1. monoclinic Sr3B2S6 (C2/c, monoclinic): r2SCAN first-neighbor distance r(B–S) 1.81 Å, first-neighbor distance r(Sr–S) 3.03 Å
2. rhombohedral MgZnO2 (R-3m, rhombohedral), vacancy on the oxygen sublattice: HSE06 (remark: further charges may be stable) (+2/+1) thermodynamic transition level above the valence band edge 2.59 eV, (+2/+1) thermodynamic transition level below the conduction band edge 1.88 eV, (+1/0) thermodynamic transition level above the valence band edge 2.84 eV, (+1/0) thermodynamic transition level below the conduction band edge 1.63 eV
3. cubic Ir3Si7(110) surface (Im-3m, cubic), IrSi-terminated, with Si beneath, from the bulk band edges: r2SCAN ionisation energy 4.9 eV
4. Co2Fe0.5Ti0.5Ga (Fm-3m, cubic), random mixed crystal: r2SCAN formation energy per atom -0.4 eV atom⁻¹